aqueous [Ni(C10H8N2)(H2O)4]²⁺, octahedral, triplet, ligand bound by 2 ring N; ligand, in any protonation state: 2,2′-bipyridine
functional: ωB97M-V/SMD//B3LYP-D4 with no outer waters
Wiberg bond order from Ni to the ligand's ring N: 0.23
Wiberg bond order from Ni to water: 0.15

aqueous [Ni(C2H4N4)(OH)(H2O)4]⁺, octahedral, triplet, ligand bound by 1 ring N, protonated at ring N; ligand, in any protonation state: 3-amino-1,2,4-triazole
functional: ωB97M-V/SMD//B3LYP-D4 with no outer waters
Wiberg bond order from Ni to the ligand's ring N: 0.23
Wiberg bond order from Ni to hydroxide: 0.27
lowest Wiberg bond order from Ni to water: 0.13
highest Wiberg bond order from Ni to water: 0.15